We ran rev-vdW-DF2 on subsurface Cl_i in Pt(111) (most stable subsurface site at depths of 2.15 to 4.3 Å, 2.1 Cl per nm²) (remark: a host atom moved far off its site) and found that its frequency ν of the softest of the three localized Cl modes with the host held fixed is 200 1/cm, its frequency ν of the second stiffest of the three localized Cl modes with the host held fixed is 206 1/cm and its largest of the three chlorine vibration frequencies in the rigid-lattice approximation is 309 1/cm.
We ran rev-vdW-DF2 on subsurface Cl_i in Ir(111) (most stable subsurface site at depths of 2.15 to 4.3 Å, 1.7 Cl per nm²) (remark: a whole plane shifted sideways, so it may depend on the slab's size; metastable, as a structure with a displaced host atom lies over 1 eV lower) and found that its frequency ν of the softest of the three localized Cl modes with the host held fixed is 270 1/cm, its frequency ν of the second stiffest of the three localized Cl modes with the host held fixed is 297 1/cm and its largest of the three chlorine vibration frequencies in the rigid-lattice approximation is 361 1/cm.
We ran rev-vdW-DF2 on subsurface Cl_i in Ru(0001) (most stable subsurface site at depths of 2.15 to 4.3 Å, 1.7 Cl per nm²) (remark: metastable, as a structure with a displaced host atom lies over 1 eV lower) and found that its frequency ν of the softest of the three localized Cl modes with the host held fixed is 413 1/cm, its frequency ν of the second stiffest of the three localized Cl modes with the host held fixed is 415 1/cm and its largest of the three chlorine vibration frequencies in the rigid-lattice approximation is 533 1/cm.
We ran rev-vdW-DF2 on Cl at a subsurface interstitial site of Si-terminated tetragonal MoSi2(112) (most stable subsurface site at depths of 2.15 to 4.3 Å, 1.2 Cl per nm²) (remark: metastable, as a structure with a displaced host atom lies over 1 eV lower) and found that its frequency ν of the softest of the three localized Cl modes with the host held fixed is 275 1/cm, its frequency ν of the second stiffest of the three localized Cl modes with the host held fixed is 351 1/cm and its largest of the three chlorine vibration frequencies in the rigid-lattice approximation is 460 1/cm.